r2SCAN meta-GGA predicts that tetragonal Pd$_{12}$HfLa$_3$ in P4/mmm has a volume-normalised absorption cross-section of a small spherical particle in water over 400–700 nm of 8.6 μm²/μm³ and a volume-normalised absorption cross-section of a small spherical particle in water over 700–1350 nm of 4.4 μm²/μm³.